Computed values

[r2SCAN+U] Fe2K3O4 [Fdd2]: elastic constant (C44) = 32.2 GPa, elastic constant (C55) = 35.6 GPa, elastic constant (C66) = 35.5 GPa